DFT results

1. Al2Ge2O7 (space group C2/c), (001) facet, 4.6 Å film: PBE electron affinity 3.29 eV
2. SnSiC2 (space group I-42d), (110) surface, 8.4 Å film: rev-vdW-DF2 electron affinity 4.97 eV
3. PtSnS4 (space group P2/m), nanosheet, 2 layers: PBE+D3(BJ) electron affinity 4.88 eV
4. InGaNAs (space group R3m), (11-20) surface, 3.7 Å film: PBE+D3 electron affinity 3.84 eV